At the DFT-r2SCAN level, the (001) face of ordered In0.5GaAl0.5S3 (C2/c) (6.2 Å film) shows an E_vac − E_VBM of 6.63 eV.
According to DFT-r2SCAN, Si at the O position in Ca4IrO6 (R-3c) (1 in 24) has a unit cell dimension a of 9.219 angstrom, a c lattice constant of 11.45 angstrom, a mean nearest-neighbor distance dNN of the dopant site of 1.671 angstrom and a relative change in volume per atom of 2.607 %.
According to DFT-r2SCAN, MnFe2Co (P-6m2) (remark: doubtful; without LO-TO splitting) has a highest optical phonon frequency at Γ of 280 cm^-1.
According to DFT-PBEsol, BaAg2 (P6/mmm) (remark: without LO-TO splitting) has a highest optical phonon frequency at Γ of 134 cm^-1.
At the DFT-r2SCAN level, the (100) face of ruthenium dinitride (RuN2) (Pnnm) (10.2 Å film) shows a density of states within about 0.2 eV of the Fermi energy of 0.465 states/eV per atom.
According to DFT-HSE06, the (100) face of MgScHf (P4/nmm) (7.9 Å film) has a density of states within about 0.2 eV of the Fermi energy of 0.845 states/eV per atom.
According to SOGGA11, a neutral In-on-Ta antisite in Ta3In (Pm-3n) (32-atom cell) has a density of states within about 0.4 eV of the Fermi energy of 1.012 states/eV per atom.
According to r2SCAN+SOC, the (100) face of SrYGa4 (I-4m2) (4.2 Å film) has a density of states within about 0.2 eV of the Fermi energy of 0.679 states/eV per atom.